compound  space group  theory  remark  magnetic moment [μB/atom]
BEuGa2Ru2  P4/mmm  r²SCAN  -  0.00
Hf2KN3  P-3m1  r²SCAN+rVV10  -  0.00
AlAsO4  R32  r²SCAN+rVV10  -  0.00
CaCuN  P4/mmm  r²SCAN  -  0.00
Ba4Sb2Te  I-42d  r²SCAN+rVV10  -  0.00
O3W  P21/c  r²SCAN+rVV10  -  0.00
CuNi4Y  P63/mmc  r²SCAN  -  0.17
ErF6NaSr  P3  r²SCAN  4f moments left out  0.00
WZr  Pm-3m  GGA-PBE  -  0.00
CsPb5Pd3  P6/mmm  r²SCAN  -  0.00
Ba2IrMnSi2  P-4m2  r²SCAN  the magnetic order is undecided  0.47
Cs6LaSc(AsO4)4  C2/m  r²SCAN  -  0.00
MgS  P63/mmc  r²SCAN  -  0.00
BIPY3  P3m1  r²SCAN  the magnetic order is undecided  0.00
O4PPr3Zn  P-3m1  r²SCAN  4f moments left out  0.00
Ga2LiRu  Fm-3m  r²SCAN  -  0.00